{"formula": "Ta7Te12", "sg": "C2/m, monoclinic", "xc": "r2SCAN+rVV10", "μ0M [T]": 0.011, "degree of spin polarisation at the Fermi energy [%]": 24}
{"formula": "SrMgPdSn2", "sg": "I-4m2", "xc": "r2SCAN meta-GGA", "density of states at the Fermi energy including spin-orbit interaction [per eV per atom]": 0.39}
{"formula": "SrMg9Ag2", "sg": "I41/amd, tetragonal", "xc": "r2SCAN meta-GGA", "L*": 90, "color coordinate a*": 1, "color parameter b*": -1, "CIELAB chroma C*": 1}
{"formula": "CoPd", "sg": "Cmcm, orthorhombic", "xc": "r2SCAN meta-GGA", "formation energy per atom [eV per atom]": 0.03}
{"formula": "ScAgZnAl", "sg": "F-43m, cubic", "xc": "r2SCAN meta-GGA", "formation energy per atom [eV per atom]": -0.34}
{"formula": "Fr3IBr2", "sg": "P-3m1, trigonal", "xc": "r2SCAN+rVV10", "in-plane (ab) electron effective mass [mₑ]": 0.34, "electron effective mass along the c axis [mₑ]": 0.33}
{"formula": "Zr3TiRh2", "sg": "P4/mmm", "xc": "r2SCAN meta-GGA", "magnetization M [μB per atom]": 0.00}
{"formula": "Th2PuN5", "sg": "C2/c, monoclinic", "xc": "r2SCAN meta-GGA", "electron effective mass [mₑ]": 3.70}
{"formula": "vanadium(II) oxide", "sg": "Pmmn, orthorhombic", "xc": "r2SCAN+U", "hole eff. mass (b direction) [mₑ]": 2.7, "mh* along a [mₑ]": 3.1, "hole effective mass along c [mₑ]": 37}
{"formula": "Na2Ga2TeSe3", "sg": "C2, monoclinic", "xc": "r2SCAN+rVV10", "average Bader charge of Na [e]": 0.85, "average Bader charge of Ga [e]": 1.01, "average Bader charge of Te [e]": -0.81, "average Bader charge of Se [e]": -0.98}
{"formula": "beta-palladous chloride", "sg": "R-3, rhombohedral", "xc": "r2SCAN with spin–orbit coupling", "valence-band spin splitting Δv [meV]": 0.00, "valence-band linear Rashba/Dresselhaus spin-splitting coefficient [eV Å]": 0.00, "spin splitting of the conduction band [meV]": 0.00, "spin-splitting parameter α of the conduction band [eV Å]": 0.00}
{"formula": "BaAl2SnS6", "sg": "C2/c", "xc": "r2SCAN+rVV10", "sulfur 3p occupation number per atom": 4.8, "S 3p-band center vs. VBM (occupied states) [eV]": -1.93}
{"formula": "ZnPSeS2", "sg": "C2/m, monoclinic", "xc": "r2SCAN+rVV10", "stiffness matrix element C46 [GPa]": -3.2}
{"formula": "DyIrF7", "sg": "P21, monoclinic", "xc": "r2SCAN meta-GGA", "dNN(Ir–F) [Å]": 1.92, "dNN(Dy–F) [Å]": 2.14}
{"formula": "Au3Sb2", "sg": "P-3m1", "xc": "r2SCAN meta-GGA", "unscreened free-carrier plasma energy ħω_p [eV]": 6.81, "lowest principal unscreened plasma frequency [eV]": 6.11, "energy of the lowest-lying plasmon [eV]": 10.03, "quasi-static Q_LSPR (−ε1/ε2) at 633 nm": 0.70, "solar absorptance at zero transmittance [%]": 24, "visible transmittance T_vis at a film thickness of 10 nm [%]": 15}
{"formula": "V5Ni4Pt", "sg": "P4/mmm, tetragonal", "xc": "r2SCAN meta-GGA", "formation energy per atom [eV per atom]": -0.24}
{"formula": "MgZnGa", "sg": "P-6m2, hexagonal", "xc": "r2SCAN meta-GGA", "ε″ (interband, 3 eV)": 16, "ε″ (interband, 5 eV)": 2.8}
{"formula": "LaPd4Ga6", "sg": "P-6m2", "xc": "r2SCAN meta-GGA", "hyperbolic bandwidth [eV]": 0.00, "absorptive part ε2 of the interband dielectric function averaged from 800 to 2500 nm": 53}
{"formula": "Sr2Rh4GeSb3", "sg": "P-4m2, tetragonal", "xc": "r2SCAN meta-GGA", "magnetization M [μB per atom]": 0.04}
{"formula": "Zr2CoNi6", "sg": "C2/m, monoclinic", "xc": "r2SCAN meta-GGA", "stiffness matrix element C11 [GPa]": 311, "stiffness matrix element C12 [GPa]": 151, "stiffness matrix element C13 [GPa]": 103, "stiffness matrix element C22 [GPa]": 322, "stiffness matrix element C23 [GPa]": 120, "stiffness matrix element C33 [GPa]": 320}
{"formula": "K2Cu2PaS4", "sg": "C2/m", "xc": "r2SCAN meta-GGA", "electron DOS mass mde [mₑ]": 2.8, "CB effective density of states at 300 K [per cm³]": 1.2e+20, "energy offset of the next same-spin conduction band [eV]": 0.07, "effective hole mass [mₑ]": 0.70, "density of states effective mass of holes [mₑ]": 1.5, "effective density of states in the valence band at 300 K [per cm³]": 4.6e+19}
{"formula": "BaSrZn3", "sg": "Cmcm", "xc": "r2SCAN+rVV10", "rigidity modulus [GPa]": 10.4, "Young's modulus of elasticity [GPa]": 26.8, "Poisson's coefficient ν": 0.29, "mass density [g/cm3]": 4.79, "hydrostatic bulk modulus [GPa]": 19.2, "universal anisotropy": 1.1}
{"formula": "Cs5NpS6", "sg": "C2/m, monoclinic", "xc": "r2SCAN+rVV10", "S 3p-band center vs. VBM (occupied states) [eV]": -1.31}
{"formula": "Sr2CoGaO5", "sg": "Cmc21", "xc": "r2SCAN+U", "Vzz at the Co nucleus [×10²¹ V/m²]": 15.2, "electric field gradient asymmetry η at the cobalt nucleus": 0.17, "abs(CQ) for Co [MHz]": 154, "highest-frequency Co NQR line [MHz]": 32.9, "Vzz at the Ga nucleus [×10²¹ V/m²]": 5.62, "electric field gradient asymmetry η at the gallium nucleus": 0.25}